{"formula": "gaseous IrCl3Br", "case": "name: bromotrichloroiridium", "xc": "PBE0-D3(BJ)//ωB97X-D3(BJ)", "remark": "a ground state's spin is unsure", "electronic spin-state splitting E_doublet − E_quartet [eV]": 0.18}
{"formula": "gaseous Ta(SH)⁺", "case": "quartet, cation of: (sulfanyl)tantalum", "xc": "PBE0-D3(BJ)//ωB97X-D3(BJ)", "remark": "the doublet is spin-contaminated, so the true gap may differ much", "electronic spin-state splitting E_doublet − E_quartet [eV]": 0.35}
{"formula": "gaseous MoCl3I⁻", "case": "quartet, anion of: trichloroiodomolybdenum", "xc": "r2SCAN-D4//ωB97X-D3(BJ)", "remark": "the doublet is spin-contaminated, so the true gap may differ much", "electronic spin-state splitting E_doublet − E_quartet [eV]": 0.50}
{"formula": "gaseous MoCl3(NEtMe)⁻", "case": "quartet, anion of: trichloro(ethylmethylamido)molybdenum", "xc": "PBE0-D3(BJ)//ωB97X-D3(BJ)", "electronic spin-state splitting E_doublet − E_quartet [eV]": 0.52}
{"formula": "gaseous W(NH2)3", "case": "name: triamidotungsten", "xc": "r2SCAN-D4//ωB97X-D3(BJ)", "electronic spin-state splitting E_doublet − E_quartet [eV]": 0.30}
{"formula": "gaseous W(O)Me", "case": "name: methyloxotungsten", "xc": "PBE0-D3(BJ)//ωB97X-D3(BJ)", "remark": "the doublet is spin-contaminated, so the true gap may differ much", "electronic spin-state splitting E_doublet − E_quartet [eV]": 0.28}
{"formula": "gaseous TiI", "case": "name: titanium monoiodide", "xc": "PBE0-D3(BJ)//ωB97X-D3(BJ)", "remark": "the doublet is spin-contaminated, so the true gap may differ much", "electronic spin-state splitting E_doublet − E_quartet [eV]": 0.61}
{"formula": "gaseous Ta(OH)⁺", "case": "quartet, cation of: hydroxotantalum", "xc": "ωB97M-V//ωB97X-D3(BJ)", "remark": "the doublet is spin-contaminated, so the true gap may differ much; a ground state's spin is unsure", "electronic spin-state splitting E_doublet − E_quartet [eV]": 0.13}